Computed values

1. La2PdGe (Amm2): PET-MAD-S 1.6 (machine-learned potential) K0 54 GPa
2. Pd5Pb7 (I4mm): DFT-PBEsol K0 85 GPa